DFT results

formula & symmetry & case & theory & remark & result \\
\hline
Co3Ni5 & P2/m & neutral Co_Ni defect (site 1 of 3), 32-atom supercell & HSE12 & doubtful: the cells may be in different spin or electronic states, so their differences needn't come from the stated change & D(E) averaged from about 0.4 eV below to about 0.4 eV above E_F 0.226 states/eV per atom; spin polarization around the Fermi energy -16.66 %; total magnetization of the cell 42.34 μ_B; maximum site-projected spin moment 2.279 μ_B \\
Zr6SnGeSi2 & Amm2 & - & N12 & - & D(E) averaged from about 0.4 eV below to about 0.4 eV above E_F 0.732 states/eV per atom; mixing energy relative to Zr3GeSi and Zr3SnSi in the Cmmm structure 8.435 meV/atom \\
UH2O4 & Cmce & neutral U vacancy, 56-atom cell & r²SCAN & - & calculated maximum gap around the Fermi energy 1.876 eV; calculated highest occupied to lowest unoccupied eigenvalue gap 1.876 eV \\
LaAg3Zn2 & P63/mmc & - & GGA-PBEsol & - & C33 89.68 GPa; C44 18.93 GPa; ν (Hill average) 0.379; longitudinal sound speed in the polycrystalline material 3.586 km s⁻¹; transverse sound velocity v_t of the polycrystalline aggregate 1.586 km s⁻¹; Debye temperature from elastic wave velocities 197.8 K \\